Computed values

DFT-HSE06 predicts that the (110) Cs2NaScH6 surface in Fm-3m (9.4 Å film) has a calculated minimum direct band gap of 3.978 eV.
HISS+SOC gives BaTlAs in P3m1 a calculated minimum direct band gap of 1.172 eV and a m_h* (harmonic average over directions) of 0.307 m_e.